DFT results

crystal, symmetry, system, theory, result
V8Au, I4/mmm, "(001) biaxial strain, ε = +1%", HSE06 hybrid DFT, "density of states within about 0.2 eV of the Fermi level 0.691 states/eV per atom; energy relative to the unstrained cell 2.356 meV/atom; mean in-plane stress, positive in tension 2.795 GPa"
In2Te, R-3m, 4 GPa, r2SCAN+SOC, density of states within about 0.2 eV of the Fermi level 0.315 states/eV per atom
Hf4BN, Cmmm, -, rev-vdW-DF2, density of states within about 0.2 eV of the Fermi level 0.584 states/eV per atom
Co3Ni, Pm-3m, 4.5 GPa, GGA-PBEsol, density of states within about 0.2 eV of the Fermi level 1.070 states/eV per atom; mean Fermi velocity 2.934 10⁵ m/s; spin polarisation near the Fermi level -71.80 %; largest spin moment on one atom 1.635 μB